Simulation summary

With r2SCAN meta-GGA, we obtain for hydrogen interstitial (H_i) in a-In-Ga-Zn-O with In:Ga:Zn = 3:1:1 (charge -1, as a hydroxyl whose O is bonded to In at 2.18 Å, In at 2.30 Å, In at 2.42 Å, with the next O 2.05 Å from H) (remark: a learned potential made the glass; this method's wavenumbers just missed their lab check) a calculated harmonic O-H stretch frequency of 3591 cm⁻¹, an O-H bond length of 0.972 Å and a net Bader charge of H of 0.58 e. With r2SCAN meta-GGA, we obtain for hydrogen interstitial (H_i) in a-In-Ga-Zn-O with In:Ga:Zn = 2:1:1 (charge -1, as a hydroxyl whose O is bonded to Zn at 2.02 Å, In at 2.11 Å, with the next O 1.95 Å from H) (remark: a learned potential made the glass; this method's wavenumbers just missed their lab check) a calculated harmonic O-H stretch frequency of 3558 cm⁻¹, an O-H bond length of 0.973 Å and a net Bader charge of H of 0.60 e. With r2SCAN meta-GGA, we obtain for H interstitial defect in amorphous InGaZnO4, cooling rate = 3 K/ps (charge -1, as a hydroxyl whose O is bonded to In at 2.08 Å, In at 2.16 Å, with the next O 1.8 Å from H) (remark: a learned potential made the glass; this method's wavenumbers just missed their lab check) a calculated harmonic O-H stretch frequency of 3356 cm⁻¹, an O-H bond length of 0.981 Å and a net Bader charge of H of 0.60 e. Calculations on hydrogen interstitial (H_i) in a-In-Ga-Zn-O with In:Ga:Zn = 1:4:1 (charge -1, as a hydroxyl whose O is bonded to Ga at 1.82 Å, In at 2.35 Å, with the next O 1.65 Å from H) with r2SCAN meta-GGA (remark: a learned potential made the glass; this method's wavenumbers just missed their lab check) yield a calculated harmonic O-H stretch frequency of 3232 cm⁻¹, an O-H bond length of 0.987 Å and a net Bader charge of H of 0.62 e. With r2SCAN meta-GGA, we obtain for hydrogen interstitial (H_i) in a-In-Ga-Zn-O with In:Ga:Zn = 2:3:1 (charge -1, as a hydroxyl whose O is bonded to Ga at 1.90 Å, In at 2.12 Å, with the next O 1.64 Å from H) (remark: a learned potential made the glass; this method's wavenumbers just missed their lab check) a calculated harmonic O-H stretch frequency of 2923 cm⁻¹, an O-H bond length of 1.004 Å and a net Bader charge of H of 0.63 e. With r2SCAN meta-GGA, we obtain for hydrogen interstitial (H_i) in a-In-Ga-Zn-O with In:Ga:Zn = 1:3:2 (charge +1, as a hydroxyl whose O is bonded to Zn at 2.01 Å, In at 2.21 Å, Zn at 2.23 Å, with the next O 2.17 Å from H) (remark: a learned potential made the glass; this method's wavenumbers just missed their lab check) a calculated harmonic O-H stretch frequency of 3660 cm⁻¹, an O-H bond length of 0.971 Å and a net Bader charge of H of 0.58 e. Calculations on amorphous gallium zinc oxide (Ga:Zn = 1:1 in atomic ratio) with interstitial hydrogen (charge -1, as a hydroxyl whose O is bonded to Ga at 1.85 Å, Zn at 2.03 Å, Zn at 2.47 Å, with the next O 1.91 Å from H) with r2SCAN meta-GGA (remark: a learned potential made the glass; this method's wavenumbers just missed their lab check) yield a calculated harmonic O-H stretch frequency of 3432 cm⁻¹, an O-H bond length of 0.977 Å and a net Bader charge of H of 0.60 e. With r2SCAN meta-GGA, we obtain for hydrogen interstitial (H_i) in a-In-Ga-Zn-O with In:Ga:Zn = 2:2:1 (charge -1, as a hydroxyl whose O is bonded to Ga at 1.93 Å, In at 2.19 Å, with the next O 1.62 Å from H) (remark: a learned potential made the glass; this method's wavenumbers just missed their lab check) a calculated harmonic O-H stretch frequency of 2993 cm⁻¹, an O-H bond length of 1.001 Å and a net Bader charge of H of 0.62 e. Calculations on amorphous indium zinc oxide (In:Zn = 1:3 in atomic ratio) with interstitial hydrogen (charge -1, as a hydroxyl whose O is bonded to Zn at 1.99 Å, In at 2.35 Å, Zn at 2.42 Å, with the next O 2.61 Å from H) with r2SCAN meta-GGA (remark: a learned potential made the glass; this method's wavenumbers just missed their lab check) yield a calculated harmonic O-H stretch frequency of 3711 cm⁻¹, an O-H bond length of 0.968 Å and a net Bader charge of H of 0.55 e. With r2SCAN meta-GGA, we obtain for amorphous gallium zinc oxide (Ga:Zn = 1:2 in atomic ratio) with interstitial hydrogen (charge +1, as a hydroxyl whose O is bonded to Zn at 2.04 Å, Zn at 2.05 Å, Zn at 2.12 Å, with the next O 1.89 Å from H) (remark: a learned potential made the glass; this method's wavenumbers just missed their lab check) a calculated harmonic O-H stretch frequency of 3449 cm⁻¹, an O-H bond length of 0.979 Å and a net Bader charge of H of 0.58 e. With r2SCAN meta-GGA, we obtain for amorphous indium gallium oxide (In:Ga = 1:5 in atomic ratio) with interstitial hydrogen (charge +1, as a hydroxyl whose O is bonded to Ga at 1.91 Å, Ga at 1.97 Å, with the next O 1.73 Å from H) (remark: a learned potential made the glass; this method's wavenumbers just missed their lab check) a calculated harmonic O-H stretch frequency of 3075 cm⁻¹, an O-H bond length of 0.999 Å and a net Bader charge of H of 0.62 e. With r2SCAN meta-GGA, we obtain for hydrogen interstitial (H_i) in a-In-Ga-Zn-O with In:Ga:Zn = 3:2:1 (charge -1, as a hydroxyl whose O is bonded to Ga at 1.86 Å, In at 2.21 Å, with the next O 1.48 Å from H) (remark: a learned potential made the glass; this method's wavenumbers just missed their lab check) a calculated harmonic O-H stretch frequency of 2520 cm⁻¹, an O-H bond length of 1.027 Å and a net Bader charge of H of 0.64 e. With r2SCAN meta-GGA, we obtain for amorphous indium zinc oxide (In:Zn = 2:1 in atomic ratio) with interstitial hydrogen (charge +1, as a hydroxyl whose O is bonded to Zn at 1.96 Å, In at 2.30 Å, In at 2.30 Å, with the next O 2.02 Å from H) (remark: a learned potential made the glass; this method's wavenumbers just missed their lab check) a calculated harmonic O-H stretch frequency of 3561 cm⁻¹, an O-H bond length of 0.975 Å and a net Bader charge of H of 0.60 e. Calculations on amorphous indium zinc oxide (In:Zn = 1:5 in atomic ratio) with interstitial hydrogen (charge -1, as a hydroxyl whose O is bonded to Zn at 1.96 Å, Zn at 2.03 Å, In at 2.46 Å, with the next O 1.83 Å from H) with r2SCAN meta-GGA (remark: a learned potential made the glass; this method's wavenumbers just missed their lab check) yield a calculated harmonic O-H stretch frequency of 3473 cm⁻¹, an O-H bond length of 0.976 Å and a net Bader charge of H of 0.57 e. Calculations on H interstitial defect in amorphous In2O3 (charge -1, as a hydroxyl whose O is bonded to In at 2.21 Å, In at 2.30 Å, In at 2.37 Å, with the next O 1.75 Å from H) with r2SCAN meta-GGA (remark: a learned potential made the glass; this method's wavenumbers just missed their lab check) yield a calculated harmonic O-H stretch frequency of 3200 cm⁻¹, an O-H bond length of 0.988 Å and a net Bader charge of H of 0.59 e. With r2SCAN meta-GGA, we obtain for amorphous indium gallium oxide (In:Ga = 1:1 in atomic ratio) with interstitial hydrogen (charge -1, as a hydroxyl whose O is bonded to Ga at 1.91 Å, Ga at 1.99 Å, with the next O 2.6 Å from H) (remark: a learned potential made the glass; this method's wavenumbers just missed their lab check) a calculated harmonic O-H stretch frequency of 3196 cm⁻¹, an O-H bond length of 0.989 Å and a net Bader charge of H of 0.52 e. Calculations on amorphous gallium zinc oxide (Ga:Zn = 1:5 in atomic ratio) with interstitial hydrogen (charge -1, as a hydroxyl whose O is bonded to Ga at 1.86 Å, Zn at 2.05 Å, with the next O 2.12 Å from H) with r2SCAN meta-GGA (remark: a learned potential made the glass; this method's wavenumbers just missed their lab check) yield a calculated harmonic O-H stretch frequency of 3431 cm⁻¹, an O-H bond length of 0.983 Å and a net Bader charge of H of 0.62 e. With r2SCAN meta-GGA, we obtain for interstitial H in amorphous In-Ga-Zn oxide (In:Ga:Zn = 5:1:3) (charge +1, as a hydroxyl whose O is bonded to Zn at 1.96 Å, In at 2.20 Å, In at 2.63 Å, with the next O 1.74 Å from H) (remark: a learned potential made the glass; this method's wavenumbers just missed their lab check) a calculated harmonic O-H stretch frequency of 3104 cm⁻¹, an O-H bond length of 0.997 Å and a net Bader charge of H of 0.62 e.